Calculated properties

According to rMS-RPBEl, CaFe2Si2 in I4/mmm (remark: doubtful: it includes the strain energy of another functional's geometry) has a ΔE_f of -0.33 eV per atom.

At the rev-vdW-DF2 level, Sr2AuIn7 in Cmm2 shows a density of states within about 0.4 eV of the Fermi energy of 0.304 states/eV per atom.

At the DFT-PBEsol level, the (11-20) rhombohedral PdGaO2 surface in R-3m (7.3 Å film) shows a density of states within about 0.2 eV of the Fermi energy of 0.167 states/eV per atom.

According to DFT (LDA), the (10-10) surface of CdSnCl6 in R-3 (9.0 Å film) has an electron affinity χ of 6.29 eV.

At the PET-OMat-S (machine-learned potential) level, a substitutional arsenic impurity at the selenium site (As_Se) (site 3 of 4) in triclinic TaMo3S4Se4 in P1 (1 in 8) (remark: doubtful: it includes the strain energy of another functional's geometry) shows an energy of substitution of 1.27 eV.

According to r2SCAN+rVV10, Ta2RuNiSi2 in R3m has a ΔE_f of -0.50 eV per atom.

According to DFT-HSE06, the (101) surface of HfTiCu in P4/mmm (11.7 Å film) has a vacuum work function of 3.18 eV.

According to DFT-r2SCAN, a neutral Cd vacancy (site 3 of 3) in Pb4Cd3SnSe8 in Pm (32-atom cell, from the pure elements) has an energy of formation of 1.33 eV.

According to MACE-MPA-0 (machine-learned potential), CrIr4Ru in Amm2 has a ΔE_f of -0.11 eV per atom.

According to DFT (LDA), V2GaC in R3m has a density of states within about 0.4 eV of the Fermi energy of 0.543 states/eV per atom.

According to WC, a substitutional tungsten impurity at the niobium site (W_Nb) (site 5 of 7) in trigonal HfNb7C6Si2 in P3m1 (14.3% W) has a density of states within about 0.4 eV of the Fermi energy of 0.374 states/eV per atom.

At the PET-MAD-S 1.6 (machine-learned potential) level, Ba6Mg6AsP5H6 in P31m shows a mean atomic volume of 21.6 A^3/atom.